HCO on Cp-precovered Ir(211) (1.6 Cp/nm²) (in-plane cell area 1.82 nm²) was studied in rev-vdW-DF2 (remark: this method missed its lab check on clean surfaces; the clean surface's cell may differ in width), where its change in E_ads with respect to the pristine surface (positive = less strongly bound) equals 0.04 eV.